Calculated properties

Calculations on hexagonal WOsB4 (P-6m2, hexagonal) with r2SCAN yield a formation energy from the elements of -0.30 eV per atom.
With r²SCAN+rVV10, we obtain for a hexagonal Tl3OCl(11-20) slab (P63/mmc, hexagonal) a surface energy γ of 0.26 J/m^2.